{"compound": "B2PAs", "space_group": "Pmc21", "system": "biaxial ε_∥ = -1.2%, (001) plane", "method": "MN12-SX", "computed smallest direct gap [eV]": 1.724}
{"compound": "VCrB", "space_group": "Ima2", "method": "r2SCAN meta-GGA", "remark": "doubtful: the cell and its end members may not have kept one structure", "energy of mixing from Cr2B and V2B in the I4/mcm structure [meV/atom]": -13.02}
{"compound": "Y2BiSbO8", "space_group": "Cmmm", "method": "r2SCAN meta-GGA", "bulk modulus [GPa]": 161}
{"compound": "NiPt2Te6", "space_group": "R-3", "method": "r2SCAN meta-GGA", "volume [Å³ per atom]": 25.1}
{"compound": "SrPt3Ga2", "space_group": "P6/mmm", "method": "DFT-LDA", "volume [Å³ per atom]": 17.7}
{"compound": "Na3LiCl3Br", "space_group": "P4/mmm", "method": "DFT-LDA", "remark": "doubtful: it includes the strain energy of another functional's geometry", "formation energy [eV per atom]": -1.90}
{"compound": "Ca2RuRhGe2", "space_group": "P-4m2", "system": "fixed Sr2RuRhGe2 cell", "method": "DFT (PBEsol)", "mean distance to the nearest neighbour [Å]": 2.687, "mean distance from the Ca site to its 8 nearest neighbours [Å]": 3.122}
{"compound": "Cd3SnS3Te", "space_group": "R3m", "method": "HSE06 hybrid DFT", "remark": "without LO-TO splitting", "highest zone-center phonon frequency [cm⁻¹]": 263}
{"compound": "TiNbSe4", "space_group": "P2/m", "system": "biaxial ε_∥ = +1%, (001) plane", "method": "r2SCAN+D3(BJ)", "volume [Å³ per atom]": 22.1}
{"compound": "Al3CoNi2", "space_group": "P4/mmm", "method": "PBEsol+DMFT", "largest lasting moment of a d shell in the paramagnet [μB]": 0.162, "largest instantaneous moment of a d shell [μB]": 1.325, "mass enhancement of the quasiparticles": 1.238}
{"compound": "Ir5Ru3", "space_group": "P4/mmm", "method": "SevenNet-l3i5 (machine-learned potential)", "shear modulus (Hill average) [GPa]": 124.8, "Young's modulus (Hill average) [GPa]": 333.8, "elastic constant C11 [GPa]": 536.5, "elastic constant C12 [GPa]": 207.0, "elastic constant C13 [GPa]": 288.2, "elastic constant C33 [GPa]": 437.2}
{"compound": "PbZn3SSe3", "space_group": "Pmm2", "system": "fixed PbCd3SSe3 cell", "method": "r2SCAN meta-GGA", "remark": "without LO-TO splitting", "highest zone-center phonon frequency [cm⁻¹]": 217}